Simulation summary

compound  space group  case  functional  remark  result
Ca1 Cd2 Cu9 (100) surface  P4/mbm, no. 127  4.1 Å film  DFT (PBEsol)  -  surface energy 1.47 J/m²
Al5 V4  I4/mmm, no. 139  -  DFT-LDA  doubtful: it includes the strain energy of another functional's geometry  energy of formation -0.17 eV per atom
C1 Mn2 Sc2 Si2 (100) surface  I4/mmm, no. 139  9.4 Å film  r2SCAN+rVV10  doubtful  work function 3.89 eV
Ta4SnC2P  -  (11-20) film, about 8 Å thick (on the ordered crystal's own axes), with Al for the outermost Sn  HSE06 hybrid DFT  -  density of states within about 0.2 eV of the Fermi level 0.453 states/eV per atom